{"compound": "triclinic C12H18N2O3S", "space_group": "P-1, no. 2", "method": "r2SCAN+rVV10", "mean Bader basin volume (C) [Å³]": 9.4, "mean Bader basin volume (H) [Å³]": 5.9, "mean Bader basin volume (O) [Å³]": 18.1, "mean Bader basin volume (N) [Å³]": 15.2, "mean Bader basin volume (S) [Å³]": 5.6}
{"compound": "cubic Al16 Ni7 Sc6", "space_group": "Fm-3m, no. 225", "method": "r2SCAN", "field gradient Vzz (Sc) [×10²¹ V/m²]": 3.80, "field gradient's asymmetry (Sc)": 0.00, "quadrupole coupling size (Sc) [MHz]": 20.2, "highest NQR line (Sc) [MHz]": 4.34}
{"compound": "triclinic C31H26N2O4S2", "space_group": "P1, no. 1", "method": "r2SCAN+rVV10", "mean electron mass [electron masses]": 4.50}
{"compound": "hexagonal TiP (titanium phosphide)", "space_group": "P6_3/mmc, no. 194", "observed": "density 4.08 g/cm³ (hexagonal, 298 K)", "method": "r2SCAN", "shear modulus [GPa]": 98.5, "Young's modulus [GPa]": 241, "Poisson ratio": 0.22, "density [g/cm³]": 4.23, "hydrostatic bulk modulus [GPa]": 145, "universal anisotropy index": 0.45}
{"compound": "LiBaNpN3", "space_group": "Cmcm", "method": "r2SCAN", "net moment [μB per atom]": 0.0}
{"compound": "orthorhombic F6 Mg2 Zn1", "space_group": "Pnnm, no. 58", "method": "r2SCAN shifted to the HSE06 gap", "onset of direct absorption at 1 per μm [eV]": 8.85, "calculated onset above band gap [eV]": 0.96, "onset of direct absorption at 10 per μm [eV]": 9.49, "direct absorption at 589 nm [per μm]": 0.00, "efficiency of an ideal solar cell 0.5 μm thick by direct absorption [%]": 0.0}
{"compound": "triclinic C10H17N3PbS2", "space_group": "P-1, no. 2", "method": "r2SCAN+rVV10", "volume [Å³ per atom]": 10}
{"compound": "SrY2H8", "space_group": "Immm", "method": "r2SCAN shifted to the HSE06 gap", "calculated onset above band gap [eV]": 0.67, "onset of direct absorption at 10 per μm [eV]": 2.77, "direct absorption at 589 nm [per μm]": 0.00, "efficiency of an ideal solar cell 0.5 μm thick by direct absorption [%]": 10.0}
{"compound": "tetragonal Nb2 Rh1 Ta2", "space_group": "I4/mmm, no. 139", "method": "r2SCAN", "volume [Å³ per atom]": 17}
{"compound": "cubic Cr5 Se8 Zn1", "space_group": "F-43m, no. 216", "method": "r2SCAN", "electrons per atom (filled shells, Zn 3d)": 10, "band centre from the Fermi level (filled shells, Zn 3d) [eV]": -7.33, "electrons per atom (filled shells, Cr 3d)": 4.7, "band centre from the Fermi level (filled shells, Cr 3d) [eV]": -2.32, "electrons per atom (filled shells, Se 4p)": 4.7, "band centre from the Fermi level (filled shells, Se 4p) [eV]": -3.25}
{"compound": "rhombohedral Nb1 O3 Sr1", "space_group": "R-3c, no. 167", "method": "r2SCAN", "quadrupole coupling size (Nb) [MHz]": 2.74, "highest NQR line (Nb) [MHz]": 0.456, "field gradient Vzz (O) [×10²¹ V/m²]": 0.37, "field gradient's asymmetry (O)": 0.15, "quadrupole coupling size (O) [MHz]": 0.231, "highest NQR line (O) [MHz]": 0.069}
{"compound": "trigonal As2 Te1", "space_group": "P-3m1, no. 164", "method": "r2SCAN+rVV10", "plasmonic quality −ε1/ε2 at 633 nm": 0.11, "sunlight absorbed by an opaque piece [%]": 31, "daylight through a 10 nm film [%]": 7, "width of hyperbolic range [eV]": 0.00, "mean interband ε2 from 800 to 2500 nm": 54}
{"compound": "VRuAs", "space_group": "F-43m", "method": "r2SCAN", "electrons per atom (filled shells, As 4p)": 3.7, "band centre from the valence band top (filled shells, As 4p) [eV]": -4.04}
{"compound": "monoclinic C3 S2 Se1 Y6", "space_group": "C2/m, no. 12", "method": "r2SCAN", "bulk modulus [GPa]": 108}
{"compound": "monoclinic Al1 Cl6 Hg1 Na1", "space_group": "C2, no. 5", "method": "r2SCAN+rVV10", "calculated least direct gap [eV]": 4.02, "calculated band gap with spin-orbit coupling [eV]": 3.82}
{"compound": "monoclinic In3 S6 Y1", "space_group": "P2_1/m, no. 11", "observed": "In3 S6 Y1 (orthorhombic, Pbam): density 4.38 g/cm³ (directly measured density)", "method": "r2SCAN", "shear modulus [GPa]": 30.9, "Young's modulus [GPa]": 81.0, "Poisson ratio": 0.31, "density [g/cm³]": 4.78, "hydrostatic bulk modulus [GPa]": 69.2, "universal anisotropy index": 0.39}
{"compound": "orthorhombic Ag1 Ga1 Y2", "space_group": "Amm2, no. 38", "method": "r2SCAN", "absorption of a small sphere in water (400 to 700 nm) [μm²/μm³]": 27, "absorption of a small sphere in water (700 to 1350 nm) [μm²/μm³]": 5.9}
{"compound": "tetragonal Hf2 Mn1 Pt1", "space_group": "P4/mmm, no. 123", "method": "r2SCAN", "states at the Fermi level per eV per atom of its element (Hf 5d)": 0.42, "states at the Fermi level per eV per atom of its element (Mn 3d)": 0.29, "states at the Fermi level per eV per atom of its element (Pt 5d)": 0.28}
{"compound": "tetragonal Lu1 Nb1 Os2", "space_group": "P4/mmm, no. 123", "method": "r2SCAN", "absorption of a small sphere in water (400 to 700 nm) [μm²/μm³]": 7.3, "absorption of a small sphere in water (700 to 1350 nm) [μm²/μm³]": 3.3}
{"compound": "triclinic B2 O5 Ra2", "space_group": "P-1, no. 2", "method": "r2SCAN", "mean electron mass [electron masses]": 0.44}
{"compound": "hexagonal Bi1 N1 Ti2", "space_group": "P6_3/mmc, no. 194", "method": "r2SCAN", "states at Fermi level with spin-orbit coupling [per eV per atom]": 0.46}
{"compound": "tetragonal Au1 Fe1 Pd1", "space_group": "I4mm, no. 107", "method": "r2SCAN", "electrons per atom (filled shells, Fe 3d)": 6.5, "band centre from the Fermi level (filled shells, Fe 3d) [eV]": -3.38, "electrons per atom (filled shells, Pd 4d)": 9.4, "band centre from the Fermi level (filled shells, Pd 4d) [eV]": -3.02, "electrons per atom (filled shells, Au 5d)": 9.7, "band centre from the Fermi level (filled shells, Au 5d) [eV]": -4.89}
{"compound": "Tl4GeSe4", "space_group": "C2/c", "method": "r2SCAN+rVV10", "hole mass (at 4° from c) [m_e]": 0.52, "hole mass (along b) [m_e]": 0.75, "hole mass (at 4° from the normal to the bc plane) [m_e]": 1.0}
{"compound": "monoclinic S4 Si1 Sn2", "space_group": "P2_1/c, no. 14", "method": "r2SCAN+SOC", "valence spin splitting [meV]": 0.00, "valence spin splitting coefficient α [eV Å]": 0.00, "conduction spin splitting [meV]": 0.00, "conduction spin splitting coefficient α [eV Å]": 0.00}